First-principles data

According to HSE06 on r2SCAN geometries, an H atom (neighbours In at 1.84 Å (which has 4 O), Zn at 2.13 Å (5 O); nearest O at 2.65 and 2.76 Å) at an O vacancy holding one H (charge -1; as H on metal; the missing O was bonded to 1 In, 2 Ga and 1 Zn; nearest metals Ga at 2.0 Å, Zn at 2.0 Å, Ga at 2.2 Å, In at 2.4 Å and Zn at 3.3 Å) in amorphous InGaZnO₄ (remark: such values missed their lab check, which had only other elements; a learned potential made the glass; it may ionize in a larger cell; metals trap two of the electrons, and in HSE06 such forms are almost never as stable as charge +1) has a quadrupole coupling C_Q of ²H of 0.049 MHz and a field-gradient asymmetry η of 0.14.